compound & space group & case & theory & remark & result \\
\hline
bare (111)-oriented iridium surface & - & surface Ir atom (bonded to 9 Ir, and to 2 C of the adsorbate; 0.1 Å above the adsorbate-free surface's top heavy atom; one of 2 alike) beside intact adsorbed benzene, coverage = 0.98/nm2 & RPBE ΔSCF on r2SCAN+rVV10 geometries & its lab check passed, but had no case like this & Ir 4f7/2 core-level binding energy relative to EF (calibrated against one experimental peak) 60.64 eV; XPS chemical shift of Ir 4f7/2 from the substrate component -0.17 eV \\
beta-Ga2O3 (C2/m) containing 3.2×10²¹ aluminum atoms per cubic centimeter in place of 8.33% of its gallium atoms & - & ordered neutral dopants, site CN = 6 (O neighbors), undoped-host lattice (r2SCAN), site sym. m, w/o SOC & HSE06 on r2SCAN geometries & not checked against measurements; another form is close in energy, and other methods may prefer it & number of free carriers each dopant contributes to the host bands 0.00; calculated gap between occupied and unoccupied bands of the doped supercell at the sampled k-points 4.200 eV \\
Ru (0001), bare & - & reaction Hf(OtBu)4 → Hf(OtBu)3* + OtBu* (Hf(OtBu)4 = tetrakis(tert-butoxo)hafnium) at a full inhibitor layer of trimethoxy(propyl)silane (bound by Si(nPr)(OMe)3 → SiC6H15O3* + ½ H2; 1.9 per nm²), lateral cell area 1.57 nm², under 10 Pa of gas & transition-state theory on r2SCAN+rVV10 & not checked against measurements; from a constrained structure, not a true saddle; the final products' energy is unknown; the inhibitors move aside, over an unknown barrier; with estimated vibrations & log10 of the site-normalised net rate (s⁻¹) at 150 °C, parallel reactions not considered -35.5; log10 of the site-normalised net rate (s⁻¹) at 250 °C, parallel reactions not considered -29.7; log10 of the site-normalised net rate (s⁻¹) at 350 °C, parallel reactions not considered -25.8 \\
C2H6 adsorbed on TiN(111), with a full layer of NH in the places of the next N & - & coverage 1.08 per nm², intact & r2SCAN+rVV10 & not checked against measurements; an idealized termination & Ead (negative values indicate attraction to the surface) -0.23 eV \\
thermal ALD of IrSi on Si-terminated IrSi(011) (axes b < a < c) from Ir(acac)3, then SiCl4, then H2 & - & doses: 10 Pa for 2 s then 100 Pa for 10 s then 100 Pa for 10 s, with 5 s purges, acac: acetylacetonate & a mean-field microkinetic model on optB88-vdW//rev-vdW-DF2 (worse than guessing on published processes) & this model missed its lab check; growth from the precursor alone may be false; the model has no sink for the precursor's carbon, so any that stays limits growth; no growth of IrSi, with solid SiO2 favoured; that may be false, as this functional puts deposition too far uphill; not yet steady & net number of Ir atoms deposited per unit area per cycle at 200 °C 0.014 atoms/nm²; net number of Si atoms deposited per unit area per cycle at 200 °C 0.00 atoms/nm² \\
reaction Al(CH3CH(CH2)CH3)3Cl* + Ni(tmeda)Cl* → Ni(CH3CH(CH2)CH3)(tmeda)Cl* + Al(CH3CH(CH2)CH3)2Cl* on Al/Ni-terminated NiAl(110) & - & tmeda: tetramethylethylenediamine & harmonic transition-state theory on r2SCAN+rVV10//rev-vdW-DF2 & the same calculation in rev-vdW-DF2 missed its lab check on barriers; only an estimate, as no saddle converged; further bonds break past the saddle & log10 of the forward rate constant in s⁻¹ at 200 °C, per site at unit coverages -9.1; log10 of the forward rate constant in s⁻¹ at 300 °C, per site at unit coverages -5.1; log10 of the forward rate constant in s⁻¹ at 400 °C, per site at unit coverages -2.3; 300 °C reverse rate constant per site at unit coverages, log10(k/s⁻¹) -3.8 \\
monoclinic HfO2 & P21/c & Mo on Hf's site, charge 0, spin 1, about C1 symmetry, nucleus: Hf with 7 O at 2.04 to 2.24 Å, 3.41 Å from the atom with the most spin & HSE06 & - & integrated spin magnetization in the atom's Voronoi volume 0.001 electrons; d-projected spin magnetization within the atom's PAW sphere 0.001 electrons \\
Ag & Fm-3m, #225 & Bi substituting for Ag at the unstable stacking fault for 1/6[11-2] slip on (111) & r2SCAN & not checked against measurements & E_seg at the site nearest the fault plane, negative for binding -0.105 eV; Δγ per 1% of sites (dilute random solution estimate) -3.1 mJ/m² \\
gaseous H2SO4 & - & name: sulfuric acid & ωB97X-D3(BJ) & - & shortest distance between bonded sulfur and oxygen atoms 1.417 Å; longest S–O bond length 1.583 Å; O-H bond distance 0.968 Å \\
ZrN & Fm-3m, #225 & vacancy-mediated migration of sodium, on the Zr sublattice, in a pair with one Zr vacancy & r2SCAN & - & Bader charge of Na in the lowest-energy configuration 0.82 e; Na magnetic moment in the lowest-energy configuration 0.0 μB; ΔV_rel (ground state) -3.3 Å³; shortest Na-N distance in the lowest-energy state 2.36 Å \\
H-terminated Si(001)-(2×1) apart from the reaction site, with one P atom in the nearest equivalent top-layer site not bonded to the reaction site & - & reaction SiHCl3(g) → SiHCl2* + Cl* (dissociative adsorption) at the two atoms of one dimer (bare Si and bare Si), no hydrogen adsorbed on phosphorus, 2.36 nm^2 supercell & rev-vdW-DF2//r2SCAN+rVV10 & not checked against measurements & pre-reaction adsorption energy, negative when bound -0.39 eV; energy of reaction, from isolated reactants to product -2.28 eV \\
alpha-quartz SiO2 & P3_221, #154 & zirconium atom occupying a silicon lattice site, charge -1, spin 1/2, about C2 symmetry, nucleus: Si with 4 O at 1.60 to 1.62 Å, 4.96 Å from the atom with the most spin, mean of 2 alike & DD-PBE0 on HSE06 geometries & a lower, rearranged state exists & integrated spin magnetization in the atom's Voronoi volume 0.001 electrons \\